Crystal & Symmetry & Method & Remark & Mixing enthalpy with respect to R3 RuFe₃C₄ and R3 OsFe₃C₄ [meV atom⁻¹] \\
\hline
rhombohedral OsRuFe₆C₈ & R3 & DFT (PBE) & doubtful: it includes the strain energy of another functional's geometry & -0.290 \\